Calculated properties

Within GGA-PBEsol, Au6Al (space group R-3, rhombohedral) (at 15 GPa) is found to have a reflectivity at 589 nm of 78.97 %, a k at 589 nm of 3.578, a n(193 nm) of 1.546 and a k at 193 nm of 1.531.
Ti2Pt2S3Se5 (space group Pm, monoclinic) was studied in rev-vdW-DF2, where its reflectivity at 589 nm equals 45.00 %, its n(589 nm) equals 3.235, its k at 589 nm equals 2.365, its n(193 nm) equals 2.037 and its k at 193 nm equals 1.763.
Ca3Mg2Au2P4 (space group P-3m1, trigonal) was studied in EV93, where its reflectivity at 589 nm equals 37.86 %, its n(589 nm) equals 4.072, its k at 589 nm equals 0.697, its n(193 nm) equals 1.224 and its k at 193 nm equals 2.000.
Hf3In (space group P63/mmc, hexagonal) was studied in MS1, where its reflectivity at 589 nm equals 52.10 %, its n(589 nm) equals 2.947, its k at 589 nm equals 3.005, its n(193 nm) equals 1.589 and its k at 193 nm equals 2.108.
Within r²SCAN, MgZnCu2N (space group P4/mmm, tetragonal) is found to have a reflectivity at 589 nm of 53.19 %, a n(589 nm) of 2.305, a k at 589 nm of 2.962, a n(193 nm) of 1.074 and a k at 193 nm of 1.660.
MnB4 (space group Pnnm, orthorhombic) (+0.75% axial strain in the [100] direction) was studied in GGA-PBEsol, where its reflectivity at 589 nm equals 40.46 %, its n(589 nm) equals 4.206, its k at 589 nm equals 1.075, its n(193 nm) equals 2.174 and its k at 193 nm equals 1.816.
Within G0W0+BSE, Al4CO4 (space group Cmc21, orthorhombic) (sheared by +6.75% between the [010] and [100] axes) is found to have a reflectivity at 589 nm of 8.802 % and a n(589 nm) of 1.844. In the lab, unstrained Al4CO4 (orthorhombic) shows a refractive index of 2.01 (at 589 nm, greatest principal value).
V4Mo3Mn (space group P4/mmm, tetragonal) was studied in GGA-PBEsol, where its reflectivity at 589 nm equals 58.90 %, its n(589 nm) equals 3.509, its k at 589 nm equals 3.718, its n(193 nm) equals 0.760 and its k at 193 nm equals 2.463.
AlB2Sb3 (space group P63mc, hexagonal) was studied in MS-B86bl, where its reflectivity at 589 nm equals 36.75 %, its n(589 nm) equals 4.052, its k at 589 nm equals 0.323, its n(193 nm) equals 1.170 and its k at 193 nm equals 2.686.
Within optB88-vdW, BaZn2As2 (space group P-3m1) (+2% biaxial strain in the (0001) plane) is found to have a reflectivity at 589 nm of 41.85 %, a n(589 nm) of 3.798, a k at 589 nm of 1.762, a n(193 nm) of 0.945 and a k at 193 nm of 2.124.
PdNi2B (space group Cmcm, orthorhombic) (-1% (001) biaxial strain) was studied in GGA-PBEsol, where its reflectivity at 589 nm equals 63.48 %, its n(589 nm) equals 2.198, its k at 589 nm equals 3.721, its n(193 nm) equals 1.548 and its k at 193 nm equals 1.784.
Nb3Ta5 (space group P4/mmm, tetragonal) (at the lattice parameters of V3Ta5) was studied in r²SCAN, where its reflectivity at 589 nm equals 55.09 %, its n(589 nm) equals 2.139, its n(193 nm) equals 1.694 and its k at 193 nm equals 3.712.